DFT results

According to transition-state theory on r2SCAN+rVV10 (no better than guessing on published processes), the initial uptake of dicarbonyl(methylcyclopentadienyl)(nitrosyl)molybdenum after the inhibitor butanethiol (100 Pa; a layer with a one-molecule gap in each cell wherever it stays) on pristine TiN(100) against an amorphous SiO2 surface carrying 4.1 OH groups per nm² (precursor partial pressure 10 Pa) (remark: this method missed its lab check on sticking probabilities; first steps on ideal surfaces, not a film's selectivity; one patch of a glass that a learned potential made; the slab has a lower form; this approach missed its lab check on selectivity; uptake on TiN(100) is rough) has a lg of the uptake rate on TiN(100) relative to that on SiO2, at 150 °C of -9.6 and a lg of the uptake rate on TiN(100) relative to that on SiO2, at 250 °C of -8.5.